1. SiHCl3 adsorbed on the CH3O-precovered Si-terminated TaSi2(10-12) surface (7.9 CH3O/nm²), surface cell area 1.53 nm²: rev-vdW-DF2 (remark: the surface itself rearranges; the layer rearranges into a lower form than its reference; an adsorbed state may be short-lived; the layer has a lower arrangement that the search missed; the search may have missed a lower arrangement of the layer; may include a further rebuilding of the surface) length of the longest Cl-Si bond within the adsorbed species 2.06 Å, d_Si–H of the adsorbed species 1.48 Å
2. adsorbed Si2Cl6 on the Si-terminated tetragonal-phase MoSi2(112) slab with a preadsorbed CO coverage of 8.1 nm⁻², surface cell area 1.24 nm²: rev-vdW-DF2 (remark: the surface itself rearranges; the layer rearranges into a lower form than its reference; an adsorbed state may be short-lived; the layer has a lower arrangement that the search missed; may include a further rebuilding of the surface) length of the longest Cl-Si bond within the adsorbed species 2.07 Å, silicon–silicon bond length in the adsorbate 2.34 Å
3. SiHCl3 adsorbed on the CO-precovered Si-terminated NiSi2(111) surface (7.8 CO/nm²), surface cell area 1.15 nm²: rev-vdW-DF2 (remark: the surface itself rearranges; the layer rearranges into a lower form than its reference; the layer is metastable) length of the longest Cl-Si bond within the adsorbed species 2.06 Å, d_Si–H of the adsorbed species 1.48 Å